Computed values

Calculations on C20H12As4S4 [C2/c, monoclinic] with r²SCAN+D3(BJ)-ATM (remark: doubtful) yield an effective mass of electrons of 2.11 m₀.
With r²SCAN+D3(BJ), we obtain for ordered In0.25Ga0.75S [R3m, rhombohedral] an effective mass of electrons of 0.21 m₀.
Calculations on CrLi2Br4 [C2/m, monoclinic] (+0.8% biaxial strain in the (010) plane) with r2SCAN meta-GGA yield an effective mass of electrons of 1.67 m₀.
With GGA-PBEsol, we obtain for orthorhombic AgCNS an effective mass of electrons of 0.64 m₀.
With r2SCAN meta-GGA, we obtain for LuYH2O2S2 [Pm, monoclinic] (-1.2% biaxial strain in the (001) plane) an effective mass of electrons of 1.32 m₀.
Calculations on N3Cl [Cmc21] (at 1 GPa) with vdW-DF yield an effective mass of electrons of 1.64 m₀.
With SCAN, we obtain for YCuSe2 [C2/m] (remark: doubtful) an effective mass of electrons of 0.90 m₀.
With HSE06 hybrid DFT, we obtain for Sr3TiGeO7 [I4mm] an effective mass of electrons of 0.61 m₀.